HISS run on hydrogen interstitial (H_i) in the vicinity of the monolayer MoS2/a-Al2O3 interface, interface 1, 0.4 Å deep in monolayer MoS2, binds 1 O when in charge state +1 and 1 S when in charge state -1 (remark: one site in one model; shallow levels aren't counted; its depth differs with its charge) finished: stable charge across the gap of monolayer MoS2 = 1 e